Simulation summary

NiPd2CuSn4 (C2/m) ([001] axis strained uniaxially by +1.2%) was studied in HSE06 hybrid DFT, where its volume equals 19.0 Å^3/atom.
Within DFT (PBEsol), Ba2CdGe2O7 (P-421m) is found to have a formation energy per atom of -2.19 eV/atom.
Within DD-RSH-CAM, B4P3As (I-42m) ([001] axis strained uniaxially by -1%) is found to have a computed VBM–CBM gap of 1.72 eV.
HgZn6S7 (R3m) was studied in r2SCAN meta-GGA, where its effective mass of electrons equals 0.21 m_e.
Within r²SCAN+D3(BJ), Sc3TeS2 (P-3m1) (-1.5% biaxial strain in the (0001) plane) is found to have a relative change in the (0001) interplanar spacing of 1.096 %.
Within DFT (PBEsol), Ti2Pt2InSb (I-42d) (+2.4% (001) biaxial strain, out-of-plane dimension fixed) (remark: doubtful) is found to have an effective mass of electrons of 0.75 m_e.
Within SevenNet-0+D3(BJ) (machine-learned potential), La2Y3ScO9 (P3m1) is found to have a formation energy per atom of -3.53 eV/atom.
Within HSE06 hybrid DFT, LuTi3C3 (Cc) is found to have a density of states N(E) averaged over approximately E_F ± 0.4 eV of 0.441 states/eV per atom.
Al2GaPAs2 (Imm2) (+6.75% [100]/[001] shear strain) was studied in DFT (PBEsol) (remark: doubtful), where its average electronic part of the relative permittivity equals 10.26 and its n_avg (long-wavelength limit, mean over directions) equals 3.204.
K3MnCl5 (I4/mcm) was studied in DFT (PBEsol), where its volume equals 27.5 Å^3/atom.
cubic Mn3Ga (Fm-3m) (+3% equibiaxial strain in (111)) was studied in DFT (PBEsol), where its strain-induced change in total energy equals 21.39 meV/atom and its average in-plane stress (tensile positive) equals 9.800 GPa.
beta-GaSe (P63/mmc) (+1% uniaxial strain along [0001], other dimensions held) was studied in DFT-LDA, where its energy at which optical absorption first reaches 10 per micrometre equals 2.659 eV, its R(589 nm) equals 28.96 %, its RI at 589 nm equals 3.325, its absorption index k at 589 nm equals 0.128, its RI at 193 nm equals 2.133 and its absorption index k at 193 nm equals 2.299. Experiment gives unstrained GaSe (phase not stated) a refractive index of 3 (at 514 nm, coarsely rounded value).
Within MACE-MPA-0 (machine-learned potential), WRu5 (P-62m) is found to have an elastic modulus C44 of 150.1 GPa, a Poisson's ratio (Hill) of 0.294, an aggregate compressional wave velocity V_P of 6.717 km/s, a transverse acoustic velocity v_T in polycrystalline form of 3.627 km/s and a θ_D from the mean sound velocity of 495.8 K.
Within r2SCAN meta-GGA, Bi2S3 (Pccn) (+2.4% biaxial strain in the (001) plane) is found to have a computed lowest direct bandgap of 2.095 eV. Experimentally, Bi2S3 (Pnma) has a smallest direct gap of 1.7 eV (electrodeposited film).
Within SCAN+rVV10, ordered Hf0.125Zr0.875 (Immm) (+2.4% equibiaxial strain in (100)) is found to have a density of states N(E) averaged over approximately E_F ± 0.2 eV of 1.050 states/eV per atom.
Within PET-MAD-S 1.6 (machine-learned potential), TaNb3As2N2 (Cm) is found to have a formation energy per atom of -0.83 eV/atom.
CdAs2 (I4122) (+2% biaxial strain in the (110) plane, other dimensions held) was studied in mBEEF, where its median ħω of optical transitions equals 3.208 eV, its strain-induced change in total energy equals 5.255 meV/atom and its average in-plane stress (tensile positive) equals 1.899 GPa.
EuAgTeF (P4/nmm) was studied in MACE-MPA-0 (machine-learned potential), where its volume equals 22.7 Å^3/atom.
C6H2F4O2 (P21/c) (at 3 GPa) was studied in HSE06+D3, where its d_max from C to its first coordination shell equals 1.382 Å and its volume change equals -12.87 %.
Pt2PbSn (Fdd2) was studied in MACE-MPA-0 (machine-learned potential), where its volume equals 21.9 Å^3/atom.
Within mTASK, CdCr2TiO6 (R3) is found to have a largest local magnetic moment (spin contribution) of 3.107 μB.
In2AlN3 (P3m1) ([0001] axis strained uniaxially by +1%) was studied in DFT-LDA, where its directional harmonic mean hole mass ⟨1/m_h*⟩⁻¹ equals 0.239 m_e.
Sr2ZnO3 (P-3m1) was studied in SevenNet-l3i5 (machine-learned potential) (remark: without LO-TO splitting), where its top zone-centre optical mode equals 441 cm⁻¹.
Cd2Zn2STe3 (R3m) (constrained to the Mg2Zn2STe3 lattice) was studied in HSE06 hybrid DFT, where its elastic modulus C33 equals 96.51 GPa, its elastic modulus C44 equals 16.63 GPa, its Poisson's ratio (Hill) equals 0.347, its aggregate compressional wave velocity V_P equals 3.689 km/s, its transverse acoustic velocity v_T in polycrystalline form equals 1.787 km/s and its θ_D from the mean sound velocity equals 195.2 K.
LiLa2FeO6 (R-3) (+1.5% uniaxial strain along [0001], other dimensions held) was studied in PBEsol+DMFT (remark: not the ground state), where its largest screened d-shell local moment in the paramagnetic phase equals 2.830 μB and its largest instantaneous d-shell magnetic moment equals 3.097 μB.
Within HSE06 hybrid DFT, Sr2CoTaO6 (Fm-3m) is found to have a R(589 nm) of 13.54 %, a RI at 589 nm of 2.164, an absorption index k at 589 nm of 0.000, a RI at 193 nm of 2.711 and an absorption index k at 193 nm of 0.646.
Within LDA (VWN), C15 LaNi2 is found to have a density of states N(E) averaged over approximately E_F ± 0.2 eV of 0.595 states/eV per atom.
Within MACE-MPA-0 (machine-learned potential), KYIn2Cl6 (R3) (+1.5% [1-100]/[0001] shear strain) is found to have a strain-induced change in total energy of 0.116 meV/atom and a shear stress σ_s of 0.072 GPa.
Within MACE-MPA-0 (machine-learned potential), AlWTiHf2N5 (Imm2) is found to have a lowest optical phonon frequency at Γ (imaginary shown as negative) of 60.38 cm⁻¹.
Within SG4, Hg2PbSiP4 (I-4) is found to have an elastic modulus C44 of 40.79 GPa, a Poisson's ratio (Hill) of 0.311, an aggregate compressional wave velocity V_P of 4.036 km/s, a transverse acoustic velocity v_T in polycrystalline form of 2.114 km/s and a θ_D from the mean sound velocity of 246.0 K.
Sc3TiO (Pm-3m) was studied in DFT (PBEsol) (remark: not the ground state), where its formation energy per atom equals -1.15 eV/atom.
Within r2SCAN meta-GGA, Nb11Ru (Immm) is found to have a unit-cell parameter a of 4.671 Å, a b-axis length of 6.556 Å, a lattice constant c of 13.72 Å, a calculated density of 8.877 g cm⁻³ and a mean distance to the closest neighbouring atom of 2.787 Å.